Simulation summary

Within r2SCAN, Mg2CdIn (I4/mmm) is found to have a magnetic moment per atom of 0.00 μ_B/atom.